{"formula": "ScGeBiTe4", "case": "freestanding sheet, biaxial strain ε∥ = +3%", "xc": "WC", "remark": "doubtful", "ionization energy [eV]": 5.84}